Simulation summary

hexagonal gadolinium magnesium nitride GdMg₃N₃ (P6₃/mmc, #194) by r²SCAN => ΔEf -1.12 eV per atom
orthorhombic chromium titanium molybdenum oxide CrTi₂MoO₈ (Imm2, #44) by GGA-PBE => ΔEf -2.46 eV per atom
Tl2ZnS2 (Ibam) by r2SCAN+rVV10 => ΔEf -0.56 eV per atom
trigonal barium indium gallium hydride BaInGaH₂ (P3m1, #156) by r²SCAN => ΔEf -0.52 eV per atom
RbV2HS2 (P4/mmm) by r2SCAN+rVV10 => ΔEf -1.12 eV per atom
hexagonal gadolinium iridium silicide GdIr₃Si₂ (P6/mmm, #191) by r²SCAN => ΔEf -0.99 eV per atom
cubic titanium sulfide TiS₂ (Pa3̄, #205) by GGA-PBE => ΔEf -0.98 eV per atom [observed: TiS2 (hexagonal, P-3m1): formation enthalpy = -407.1 kJ/mol, or -1.406 eV/atom (298 K)]
CsTlBr3 (Fm-3m) by r2SCAN+rVV10 => ΔEf -1.28 eV per atom
triclinic lithium manganese iron oxide Li₄MnFe₃O₈ (P1̄, #2) by r2SCAN+U => ΔEf -1.98 eV per atom
orthorhombic sodium platinum oxide Na₂PtO₂ (Immm, #71) by GGA-PBE => ΔEf -1.09 eV per atom
orthorhombic lithium aluminum nitride Li₃AlN₂ (Ibam, #72) by r²SCAN => ΔEf -0.94 eV per atom [observed: Li3AlN2 (cubic, Ia-3): formation enthalpy = -567.8 kJ/mol (298 K, oxide melt solution calorimetry)]
rhombohedral nickel manganese chromium selenide NiMn₂Cr₂Se₆ (R3, #146) by r²SCAN => ΔEf -0.75 eV per atom
rhombohedral yttrium zirconium nitride YZrN (R3̄m, #166), no spin by rev-vdW-DF2 => ΔEf -1.23 eV per atom
Sc2Pt5In4 (P4/mmm) by r²SCAN => ΔEf -0.85 eV per atom
Cs6OI2 (Fm-3m) by r2SCAN+rVV10 => ΔEf -1.10 eV per atom
monoclinic lithium silver manganese oxide LiAgMn₂O₅ (C2/m, #12) by r2SCAN+U => ΔEf -1.66 eV per atom
tetragonal barium silver uranium oxide Ba₂AgUO₆ (I4/m, #87) by r²SCAN => ΔEf -2.70 eV per atom
monoclinic calcium ytterbium hafnium oxide CaYbHf₂O₆ (P2₁/m, #11) by r²SCAN => ΔEf -3.63 eV per atom
tetragonal cobalt niobium oxide CoNbO₄ (P4̄2₁m, #113) by r2SCAN+U => ΔEf -2.19 eV per atom
rhombohedral barium lead fluoride BaPbF₆ (R3̄m, #166) by r2SCAN+rVV10 => ΔEf -2.99 eV per atom
LaSiBO5 (P31) by r²SCAN => ΔEf -3.25 eV per atom
alpha-CuAlBr₄ by GGA-PBE => ΔEf -0.86 eV per atom
cubic LaScNi₄ intermetallic (F4̄3m, #216) by GGA-PBEsol => ΔEf -0.39 eV per atom
trigonal lanthanum cobalt oxide La₂Co₃O₉ (P3̄m1, #164) by r²SCAN => ΔEf -1.94 eV per atom